AsSBr (P2_1/m) was studied in TASK, where its directional harmonic mean hole mass ⟨1/mh*⟩⁻¹ equals 1.238 m_0.